When BaSi7P10 (space group P1) is calculated with DFT-r2SCAN, the temperature coefficient of the conduction band edge at room temperature (fixed lattice) is -0.14 meV/K, the CBM ZPR (fixed lattice) is -40 meV and the electron–phonon renormalisation of the conduction band minimum at room temperature with fixed lattice parameters is -65 meV.
When Nb2Se9 (space group P-1) is calculated with DFT-r2SCAN, the valence band edge slope dE_v/dT at room temperature with fixed lattice parameters is 0.55 meV/K, the zero-point renormalization of the valence band maximum at fixed lattice parameters is 75 meV and the electron–phonon renormalisation of the valence band maximum at room temperature with fixed lattice parameters is 193 meV.
We ran DFT-r2SCAN on Ba₂PdHfO₆ (space group #225) and found that its temperature coefficient of the conduction band edge at room temperature (fixed lattice) is -0.20 meV/K, its CBM ZPR (fixed lattice) is -194 meV and its electron–phonon renormalisation of the conduction band minimum at room temperature with fixed lattice parameters is -219 meV.
We ran DFT-r2SCAN on Zn₂GeSiP₄ (space group #82) and found that its temperature coefficient of the conduction band edge at room temperature (fixed lattice) is -0.18 meV/K, its CBM ZPR (fixed lattice) is -45 meV and its electron–phonon renormalisation of the conduction band minimum at room temperature with fixed lattice parameters is -77 meV.
We ran DFT-r2SCAN on Mg₂SeS (space group #166) and found that its valence band edge slope dE_v/dT at room temperature with fixed lattice parameters is 0.35 meV/K, its zero-point renormalization of the valence band maximum at fixed lattice parameters is 115 meV and its electron–phonon renormalisation of the valence band maximum at room temperature with fixed lattice parameters is 178 meV.
We ran DFT-r2SCAN on BaYCuS₃ (space group #63) and found that its temperature coefficient of the conduction band edge at room temperature (fixed lattice) is -0.14 meV/K, its CBM ZPR (fixed lattice) is -53 meV and its electron–phonon renormalisation of the conduction band minimum at room temperature with fixed lattice parameters is -80 meV.
When BaSi₆ON₈ (space group #44) is calculated with DFT-r2SCAN, the valence band edge slope dE_v/dT at room temperature with fixed lattice parameters is 0.37 meV/K, the zero-point renormalization of the valence band maximum at fixed lattice parameters is 261 meV and the electron–phonon renormalisation of the valence band maximum at room temperature with fixed lattice parameters is 330 meV.
When luzonite-type InGa₃P₄ (space group #215) is calculated with DFT-r2SCAN, the valence band edge slope dE_v/dT at room temperature with fixed lattice parameters is 0.13 meV/K, the zero-point renormalization of the valence band maximum at fixed lattice parameters is 29 meV and the electron–phonon renormalisation of the valence band maximum at room temperature with fixed lattice parameters is 54 meV.
We ran DFT-r2SCAN on RbAuTe (space group #51) and found that its valence band edge slope dE_v/dT at room temperature with fixed lattice parameters is 0.05 meV/K, its zero-point renormalization of the valence band maximum at fixed lattice parameters is 16 meV and its electron–phonon renormalisation of the valence band maximum at room temperature with fixed lattice parameters is 26 meV.
When Ag₂In₂TeSe₃ (space group #5) is calculated with DFT-r2SCAN, the temperature coefficient of the conduction band edge at room temperature (fixed lattice) is -0.03 meV/K, the CBM ZPR (fixed lattice) is -12 meV and the electron–phonon renormalisation of the conduction band minimum at room temperature with fixed lattice parameters is -17 meV.
When AgIn₃P₂Se₂ (space group #115) is calculated with DFT-r2SCAN, the temperature coefficient of the conduction band edge at room temperature (fixed lattice) is -0.01 meV/K, the CBM ZPR (fixed lattice) is -14 meV and the electron–phonon renormalisation of the conduction band minimum at room temperature with fixed lattice parameters is -11 meV.
We ran DFT-r2SCAN on 2H delafossite YCuO₂ and found that its valence band edge slope dE_v/dT at room temperature with fixed lattice parameters is 0.23 meV/K, its zero-point renormalization of the valence band maximum at fixed lattice parameters is 172 meV and its electron–phonon renormalisation of the valence band maximum at room temperature with fixed lattice parameters is 218 meV.